{"formula": "Ba6ZrO8", "sg": "Fm-3m", "xc": "DFT-r2SCAN", "strongest infrared line [cm-1]": 143, "strongest infrared line's intensity [km/mol]": 4600, "total infrared intensity [km/mol]": 11744, "highest polar longitudinal frequency [cm-1]": 472}